First-principles data

At the r²SCAN level, L10 PdPt (at the lattice parameters of MnPd) shows a theoretical electronic band gap of 0.00 eV.
According to r²SCAN, ZnLu (space group Pm-3m) (at the lattice parameters of ZrZn) has a theoretical electronic band gap of 0.00 eV.
At the r²SCAN level, PdSrH6 (space group R-3m) (-0.75% strain applied along the [0001] axis) shows a theoretical electronic band gap of 2.24 eV.
According to r2SCAN+rVV10+SOC, Al2CuAgTe4 (space group I-4) (biaxially strained by +2% in the (100) plane) has a theoretical electronic band gap of 1.34 eV.